Simulation summary

formula; space group; functional; density ρ [g/cc]; average nearest-neighbor distance [Å]; lattice parameter along the a axis [Å]; unit-cell edge length c [Å]; mean distance between the niobium site and the 11 closest atoms [Å]
niobium titanium silicide NbTiSi; No. 189; DFT (r2SCAN); 5.901; 2.579; 6.799; 3.560; 2.870